First-principles data

- amorphous InGaZnO4 of low density (5.53 g/cm³), O atom (bonded to 2 In and 2 Zn; 3.74 Å from the defect) at an O vacancy holding two H (charge +2; as one H on metal and a hydroxyl; the missing O was bonded to 4 In; nearest metals In at 2.3 Å, In at 2.3 Å, In at 2.3 Å, In at 2.6 Å and Ga at 3.6 Å): r²SCAN (remark: such values missed their lab check; a learned potential made the glass) ¹⁷O quadrupole coupling constant (C_Q) 1.08 MHz, EFG tensor asymmetry 0.31